TM predicts that monoclinic C8H6O2 (P21/c, monoclinic) (remark: doubtful: it includes the strain energy of another functional's geometry) has a formation energy of -0.2 eV per atom.
rMS-RPBEl gives Mg2CdAuZn4 (Pm) (remark: doubtful: it includes the strain energy of another functional's geometry) a formation energy of -0.1 eV per atom.
HSE predicts that rhombohedral Nb6Pt7 (R-3m, rhombohedral) has a formation energy of -0.5 eV per atom.
GGA-PBEsol predicts that TiMnRh2 (P4/mmm) (remark: not the ground state) has a formation energy of -0.5 eV per atom.
r²SCAN predicts that tetragonal CrMg3 (I4/mmm, tetragonal) has a formation energy of 0.2 eV per atom.
GGA-PBEsol predicts that hexagonal H4CrNBr3 (P63, hexagonal) has a formation energy of -0.7 eV per atom.
SevenNet-l3i5 (machine-learned potential) gives L12 ZrIr3 a formation energy of -0.7 eV per atom.
HSE predicts that BaMg2Au2 (I4/mmm) (remark: doubtful: it includes the strain energy of another functional's geometry) has a formation energy of -0.6 eV per atom.
SevenNet-l3i5 (machine-learned potential) gives cubic FeTi2S4 (Fd-3m, cubic) (remark: not the ground state) a formation energy of -1.1 eV per atom.
DFT-LDA gives rhombohedral In8As7Sb (R3, rhombohedral) (remark: doubtful: it includes the strain energy of another functional's geometry) a formation energy of -0.1 eV per atom.
PBEsol+D3 gives trigonal Sr2Al2Te5 (P-3m1, trigonal) (remark: doubtful: it includes the strain energy of another functional's geometry) a formation energy of -0.9 eV per atom.
HSE predicts that trigonal Pt2ZnGa2 (P-3m1, trigonal) has a formation energy of -0.7 eV per atom.